DFT results

Calculations on the (010) face of Pd$_{13}$Ni$_{2}$ [#2] (12.6 Å film) with HISS yield a WF of 4.63 eV.
With HSE06, we obtain for the (110) face of YZn$_{2}$Ge$_{2}$ [#63] (7.8 Å film) a WF of 4.18 eV.
With rMS-RPBEl, we obtain for the (10-11) face of HfCo$_{2}$P$_{2}$ [#164] (13.9 Å film) a WF of 4.17 eV.
With r2SCAN, we obtain for the (001) surface of NbNiGe [I4/mmm] (19.3 Å film) a WF of 3.32 eV.
Calculations on the (001) face of Sr$_{2}$AlO$_{4}$ [#139] (18.7 Å film) with HSE06 yield a WF of 4.66 eV.
Calculations on the (110) face of Sc$_{2}$RuIr [#225] (4.5 Å film) with LDA yield a WF of 4.43 eV.
With HSE06, we obtain for a (100)-oriented film of MgNi$_{2}$Si$_{2}$ (about 11 Å thick (on the ordered crystal's own axes), with Cd for the outermost Mg) a WF of 4.83 eV.
Calculations on the (10-11) face of TiIr$_{3}$ [#194] (9.6 Å film) with PBEsol yield a WF of 4.80 eV.